Crystal & Space group & Case & Method & Remark & Energy of substitution [eV] \\
\hline
BaSrMgTaO6 & F-43m, cubic & K_Sr, 1-in-4 replacement & HSE06 & - & 5.22 \\
Ti8C4O3 & C2/m & S substituting for C (site 3 of 3), 1 in 8 & r2SCAN & - & 0.41 \\
HfTaC2 & P3m1, trigonal & Mn_Hf (site 1 of 3), 1-in-9 replacement & mBEEF & doubtful: it includes the strain energy of another functional's geometry & 4.36 \\
Heusler Co$_{2}$FeSi & - & substitutional Na impurity at the Co site, substituted fraction x = 1/16 & OFR2 & doubtful: it includes the strain energy of another functional's geometry & 3.49 \\
L12 MnNi3 & Pm-3m & Re substituting for Ni, 1 in 24 & r2SCAN & doubtful: it includes the strain energy of another functional's geometry & 1.07 \\
B2 CoFe & - & Sb_Fe, 1-in-16 replacement & MACE-MPA-0 (machine-learned potential) & - & 0.76 \\
beta-Al2TiO5 & Cmcm & Mo substituting for Ti, 1 in 6 & MS0 & doubtful: it includes the strain energy of another functional's geometry & 4.67 \\
Cd3ZnSe4 & P-43m & In substituting for Zn, 1 in 4 & rMS-RPBEl & doubtful: it includes the strain energy of another functional's geometry & 0.89 \\
La2Pd3AgP4 & C222, orthorhombic & Au_Pd (4-fold site), 1-in-9 replacement & r2SCAN+SOC & doubtful: it includes the strain energy of another functional's geometry & 0.75 \\
awaruite (Ni3Fe) & - & Cd_Ni, 1-in-24 replacement & AM05 & doubtful: it includes the strain energy of another functional's geometry & 1.38 \\
Ni2CuAl3 & P4/mmm & Mn substituting for Cu, 1 in 4 & PBEsol & - & 0.23 \\
InGa2Al5P8 & Pm, monoclinic & Zn_Al (site 3 of 5), 1-in-10 replacement & r2SCAN & - & 1.65 \\
Bi2Te3-type In2Te3 & - & Nb_In, 1-in-14 replacement & optB88-vdW & doubtful: it includes the strain energy of another functional's geometry & -0.04 \\
Zr4Bi3 & I-43d, cubic & Sn_Bi, 1-in-12 replacement & r2SCAN & - & -0.39 \\
MgLa2Al7 & P-4m2, tetragonal & Cd_Al (site 1 of 5), 1-in-28 replacement & PBEsol & - & -0.11 \\
Mg2SiO4 & P-3m1, trigonal & As_Si, 1-in-6 replacement & r2SCAN & - & 6.79 \\
Rb2Cu2TiS4 & P4_2/mcm, tetragonal & Sb_Ti, 1-in-4 replacement & PBEsol & - & 5.51 \\
MgRh3B & C2, monoclinic & Cd_Mg, 1-in-6 replacement & r2SCAN & - & 0.93 \\
LaRh2CoB & P2/m, monoclinic & Zn_Co, 1-in-6 replacement & HSE06 & doubtful: the cell isn't fully relaxed & 0.44 \\
Cd3Zn4S3Te4 & R3m, rhombohedral & P_S (site 2 of 3), 1-in-9 replacement & PET-OMat-S (machine-learned potential) & - & 1.47 \\
SrLa2Ag & P4mm, tetragonal & Y_Sr, 1-in-8 replacement & PET-OMAD-S (machine-learned potential) & doubtful: it relaxed to a cell whose proportions differ from the given one's by over 8% & 0.06 \\
CrPd3Au2 & P2/m & Pt substituting for Pd (next to 6 Au, 2 Cr and 4 Pd), 1 in 12 & HSE06 & - & 0.14 \\
ordered PbSe0.5Te0.5 & Pmm2, orthorhombic & S_Se, 1-in-8 replacement & r2SCAN-L & doubtful: it includes the strain energy of another functional's geometry & 0.10 \\
A15 Ti3Au & - & Ag_Ti, 1-in-24 replacement & SevenNet-l3i5 (machine-learned potential) & - & 0.82 \\